DFT results

Calculations on amorphous Hf78Al22 oxide with r2SCAN+rVV10 (remark: a learned potential made the glass) yield a volumetric mass density of 8.482 g/cm³, a Young's modulus of 161.700 GPa, a mean coordination of the cations of 6.145, a mean bond length ⟨d⟩ of 2.061 Å and a formation energy per atom of -3.631 eV per atom.